Calculated properties

| Compound | Space group | Method | Remark | Result |
|---|---|---|---|---|
| GaTaOCl4 | C2 | rVV10 | - | hole effective mass (harmonic mean over directions) 0.782 m₀; Hill-averaged shear modulus G<sub>H</sub> 15.27 GPa; VRH Young's modulus 38.32 GPa; Hill-averaged Poisson ratio 0.255 |
| ZnCdSn3O8 | Cm | AM05 | doubtful | hole effective mass (harmonic mean over directions) 2.169 m₀ |